First-principles data

formula; symmetry; method; bulk modulus [GPa]
Tl2Si2O7; C2/m; r2SCAN; 143
Zr2BS; P63/mmc; r2SCAN; 148
Sc-Mg-Ga-Al compound Sc2Mg3Ga6Al9; #166; r2SCAN; 78
KYHf2N4 (potassium yttrium hafnium nitride); #166; r2SCAN; 146